DFT results

When CdTe (zinc blende, F-43m) is measured, the electron affinity is 4.28 eV (300 K). When the CdTe(110) surface (film 7.0 angstroms in thickness) is calculated with revPBE, the EA is 3.5 eV.
When the (11-20) surface of Ga2GeTe (R3m) (4.2 Å film) is calculated with DFT (LDA), the EA is 4.1 eV.
We ran HSEsol on a nanosheet of GeBi2S2Te2 (R3m) (2 monolayers) (remark: doubtful) and found that its EA is 4.9 eV.
When the LiAgTa2Te6(010) surface (C2/m) (film 3.7 angstroms in thickness) is calculated with DFT-PBEsol, the EA is 4.8 eV.
We ran DFT-PBEsol on a sheet of BiSb5Se6Te3 and found that its EA is 4.9 eV.
We ran DFT-PBEsol on the (100) surface of Mg2Ge3O8 (C2/m) (4.9 Å film) and found that its EA is 2.0 eV.
We ran DFT-PBEsol on the In2AlPAs2(010) surface (Imm2) (film 6.2 angstroms in thickness) and found that its EA is 4.6 eV.
When the TiSiN2O(010) surface (Cc) (film 5.8 angstroms in thickness) is calculated with DFT-PBEsol, the EA is 3.3 eV.